DFT results

crystal  symmetry  functional  remark  ΔEf [eV/atom]
ScZn2SbO6  R3  SCAN+rVV10  doubtful: it includes the strain energy of another functional's geometry  -2.27
MgCuP  F-43m  HSE06  -  -0.49
SrAg2GaGe  No. 107  HSE06  -  -0.32
Ca2MgTe2S  No. 71  WC  -  -1.59